Computed values

Task: estimate the transition-state theory on optB88-vdW//r2SCAN+rVV10 result for the reaction [C4H10O3P]H* + HfI4 → [C4H10O3P]HfI3* + HI at a full inhibitor layer of butylphosphonic acid (bound by BuPO3H2 → PC4H10O3* + ½ H2; 5.7 per nm²) on clean (0001) facet of Ru (1.57 nm² supercell, gas pressure 10 Pa) (remark: not checked against measurements; from a constrained structure, not a true saddle; the reference layer relaxed to a lower form; with estimated vibrations).
Answer: activation energy for reaction out of the adsorbed state from the Arrhenius equation at 250 °C 4.14 eV, lg(k/s⁻¹) for the reaction starting from the adsorbed state, 250 °C -27.5 and decadic logarithm of the reaction probability per incident molecule at 250 °C -38.4

Task: estimate the transition-state theory on HSE06-D3(BJ)//r2SCAN+rVV10 result for the reaction N-H* + HfCp(NMe2)3 → N-Hf(C5H5)(NMe2)2* + HNMe2 (HfCp(NMe2)3 = (cyclopentadienyl)tris(dimethylamido)hafnium) at a full inhibitor layer of CF3COOH (bound by CF3COOH + NH2* → C2O2F3* + NH3; 3.4 per nm²) on amorphous Si3N4 with 4.3 NH2 and 4.3 NH per 100 Å² of surface (1.16 nm² supercell, gas pressure 10 Pa) (remark: not checked against measurements; from a constrained structure, not a true saddle; its edge-sharing tetrahedra may be unusually reactive; one patch of a glass that a learned potential made; the slab has a lower form; with estimated vibrations).
Answer: activation energy for reaction out of the adsorbed state from the Arrhenius equation at 250 °C 2.81 eV, lg(k/s⁻¹) for the reaction starting from the adsorbed state, 250 °C -16.1 and decadic logarithm of the reaction probability per incident molecule at 250 °C -30.5

Task: estimate the transition-state theory on optB88-vdW//r2SCAN+rVV10 result for the reaction HfCp(OMe)3 → C8H13HfO3* + H* (by C-H scission; HfCp(OMe)3 = (cyclopentadienyl)trimethoxohafnium) at a full inhibitor layer of acetylacetone (enol) (bound by Hacac → C5H7O2* + ½ H2; 2.7 per nm²) on clean (110) facet of W (1.48 nm² supercell, gas pressure 10 Pa) (remark: not checked against measurements; with estimated vibrations).
Answer: activation energy for reaction out of the adsorbed state from the Arrhenius equation at 250 °C 1.33 eV, lg(k/s⁻¹) for the reaction starting from the adsorbed state, 250 °C -5.7, lg(k_rev/s⁻¹), T = 250 °C 7.6 and decadic logarithm of the reaction probability per incident molecule at 250 °C -17.6

Task: estimate the transition-state theory on ωB97M-V//r2SCAN+rVV10 result for the reaction O-H* + Hf(NMe2)4 → O-Hf(NMe2)3* + HNMe2 (Hf(NMe2)4 = tetrakis(dimethylamido)hafnium) at a full inhibitor layer of 2,2,6,6-tetramethyl-3,5-heptanedione (enol) (bound by Hthd + OH* → C11H19O2* + H2O; 1.4 per nm²) on amorphous SiO2 with 4.1 OH per nm² (1.45 nm² cell, gas at 10 Pa) (remark: not checked against measurements; from a constrained structure, not a true saddle; one patch of a glass that a learned potential made; the reference layer relaxed to a lower form; the slab has a lower form; with estimated vibrations).
Answer: activation energy for reaction out of the adsorbed state from the Arrhenius equation at 250 °C 1.20 eV, lg(k/s⁻¹) for the reaction starting from the adsorbed state, 250 °C -1.6, lg(k_rev/s⁻¹), T = 250 °C 2.0 and decadic logarithm of the reaction probability per incident molecule at 250 °C -12.0

Task: estimate the transition-state theory on r2SCAN+rVV10 result for the reaction Ru(dmbd)(CO)2* + H2 → Ru(dmbd)(CO)2(H2) (which leaves the surface) on amorphous Al2O3 with 7.2 OH per nm², carrying the product of Ru(dmbd)(CO)3 → Ru(dmbd)(CO)2* + CO (1.11 nm² cell, gas at 10 Pa) (remark: not checked against measurements; one patch of a glass that a learned potential made; the slab has a lower form).
Answer: activation energy for reaction out of the adsorbed state from the Arrhenius equation at 250 °C 0.75 eV, log10(ν / s⁻¹) of the reaction out of the adsorbed state at 250 °C 11.9, lg(k/s⁻¹) for the reaction starting from the adsorbed state, 250 °C 4.6, lg(k_rev/s⁻¹), T = 250 °C 9.0, activation energy from the local Arrhenius slope for gaseous product desorption at 250 °C 0.69 eV and log10 of the pre-exponential of the product desorption step in s⁻¹ at 250 °C 18.0